Calculated properties

monoclinic LaAuS2 in C2/m by LDA (VWN) (remark: doubtful) → hole effective mass (harmonic mean over directions) 1.004 m0
orthorhombic ordered RbKSe0.5S0.5 in Pmn21 by mBEEF → hole effective mass (harmonic mean over directions) 2.040 m0, mixing energy relative to RbKS and RbKSe in the Pnma structure 3.040 meV/atom
tetragonal LiCa2AlO4 in I-42m by r2SCAN+D3(BJ)-ATM → hole effective mass (harmonic mean over directions) 6.391 m0
rhombohedral KIrSe2 in R-3m by BLYP → hole effective mass (harmonic mean over directions) 0.968 m0
LuRhH6 in R-3m by revTPSS (remark: doubtful: the result may have an error that comes from the set-up or the analysis) → hole effective mass (harmonic mean over directions) 0.212 m0
orthorhombic ordered Mg0.75Hg0.25O in Pmmm by TASK → hole effective mass (harmonic mean over directions) 1.031 m0
rhombohedral Sr3Bi2S4Te2 in R-3m by mTASK → hole effective mass (harmonic mean over directions) 0.845 m0
monoclinic BaSrTiSe4 in P21/m by SCAN+rVV10 → hole effective mass (harmonic mean over directions) 0.827 m0